## NiAuSn4 (space group P21/c), (010) surface, 12.7 Å film
GAM results
remark: doubtful: it includes the strain energy of another functional's geometry
surface energy σ: -0.02 J/m^2

## Fe4CoPd2Ni (110) (space group P4mm), t_film = 9.4 Å
DFT-PBEsol results
surface energy σ: 2.34 J/m^2

## rock-salt SrS (space group Fm-3m), (110) surface, 6.3 Å film
vdW-DF results
surface energy σ: 1.07 J/m^2

## MoPtPdNi (110) (space group P4mm), t_film = 5.7 Å
DFT-PBEsol results
surface energy σ: 2.54 J/m^2

## HfTa2NbC4 (11-20) (space group R3m), t_film = 4.8 Å
DFT (LDA) results
remark: doubtful: it includes the strain energy of another functional's geometry
surface energy σ: 4.06 J/m^2

## Mg2Ga (space group P-62m), (10-10) surface, 14.0 Å film
PBEsol+D3(BJ) results
remark: doubtful: it includes the strain energy of another functional's geometry
surface energy σ: 1.09 J/m^2

## IrSn4 (010) (space group Ccce), t_film = 23.0 Å
optB86b-vdW results
remark: doubtful: it includes the strain energy of another functional's geometry
surface energy σ: 0.80 J/m^2

## BaCaCdAsBi (010) (space group Cmc21), t_film = 9.3 Å
DFT-PBEsol results
surface energy σ: 0.49 J/m^2

## Na4InBr5 (100) (space group I4/m), t_film = 19.2 Å
r²SCAN+D4 results
surface energy σ: 0.21 J/m^2

## Zr2Pt2AlBi (110) (space group I-42d), t_film = 11.2 Å
vdW-DF3-opt2 results
remark: doubtful: it includes the strain energy of another functional's geometry
surface energy σ: 1.79 J/m^2

## VNi (110) (space group P4/nmm), t_film = 10.4 Å
DFT-PBEsol results
surface energy σ: 2.59 J/m^2

## MoNi5 (100) (space group Cmmm), t_film = 5.3 Å
vdW-DF-C09 results
remark: doubtful: it includes the strain energy of another functional's geometry
surface energy σ: 3.32 J/m^2